Simulation summary

r2SCAN gives an O atom (bonded to 3 In; to 4 In without the defect; 2.68 Å from the defect) at an O vacancy holding one H (charge -1; as H on metal; the missing O was bonded to 2 In and 2 Zn; nearest metals Zn at 1.7 Å, In at 2.2 Å, Zn at 2.3 Å, In at 2.6 Å and Zn at 3.7 Å) in amorphous In-Ga-Zn oxide (In:Ga:Zn = 3:1:1) (remark: not checked against measurements; a learned potential made the glass; it may ionize in a larger cell; metals trap two of the electrons, and in HSE06 such forms are almost never as stable as charge +1; without the cell's charged background, about 0.2 eV higher per unit of positive charge; with the core hole its sign may differ) a ΔEB(O 1s, initial state) with respect to the pristine-film O average of -0.62 eV and an initial-state contribution to the O 1s binding energy shift, referenced to the same atom with no defect present of -0.73 eV.